[r2SCAN+rVV10 with HSE06 band edges] Ba3 S5 Ti1 [I4/mcm, no. 140], Baᵢ center (remark: further charges may be stable): zero-phonon line energy E_ZPL for capture of a hole by the defect with charge +1 = 1.59 eV, lattice relaxation energy for hole capture by the +1 charge state = 0.46 eV, ⟨ħω⟩ (h⁺ capture, initial q = +1) = 30 meV, lower bound on the Huang–Rhys factor S for hole capture in charge state +1 = 15.6, classical energy barrier for hole capture by multiphonon emission at charge +1 = 0.69 eV, luminescence peak if a centre of charge +1 captures a hole radiatively = 1.13 eV
[r2SCAN+rVV10] Mg2 Se4 Sn1 [Pnma, no. 62], (121) face, Se (out of 3 Se) termination above 2 Se (out of 3 Se) and Se: out-of-plane displacement of outer selenium atoms (positive away from the slab centre) = -0.19 Å
[r2SCAN meta-GGA] Al5 Mo1 Ru6 [Immm, no. 71], (011) face, half a layer of Al termination above Ru, Al, Ru, Al, Ru and Mo: out-of-plane displacement of outer aluminum atoms (positive away from the slab centre) = -0.12 Å
[HSE06 hybrid DFT] triclinic La₂W₂O₉, Oᵢ center: (0/-2) charge transition level above the VBM = 2.39 eV, (0/-2) charge transition level below the CBM = 2.09 eV
[r2SCAN+rVV10] Sb2S3 [C2/m], (100) surface, ending in S over Sb and 2 S: directionally averaged tensile surface stress = 0.3 N/m
[r2SCAN with HSE06 band edges] Ga3AlN4 [P-43m], N vacancy: zero-phonon line for electron capture in charge state +2 = 3.09 eV, reorganisation energy λ for electron capture by a centre of charge +2 = 0.85 eV, mean phonon energy ħω for electron capture at q = +2 = 44 meV, lower bound on the Huang–Rhys factor S for electron capture in charge state +2 = 19.5, classical barrier for nonradiative electron capture in the +2 charge state = 1.46 eV, emission peak energy for radiative electron capture in charge state +2 = 2.23 eV
[r2SCAN meta-GGA] Mn₀.₇₅Cr₀.₂₅Si [P2₁3, no. 198], random substitutional alloy: average sphere-integrated spin moment magnitude per Cr atom = 1.23 μ_B, average sphere-integrated spin moment magnitude per Mn atom = 2.08 μ_B, average sphere-integrated spin moment magnitude per Si atom = 0.10 μ_B
[r2SCAN+rVV10 with HSE06 band edges] Cu2 Ge1 S1 Te3 Zn1 [Cm, no. 8], V_Te center, lattice site 2a (0.61 0 0.2), growth environment most favourable for its incorporation (remark: further charges may be stable): formation energy at the VBM for charge state 0 = 1.65 eV